Calculated properties

RbNaZnS2 (space group C2/c), (001) surface, 10.6 Å film by HISS+SOC -> computed E$_{gap}$ 3.59 eV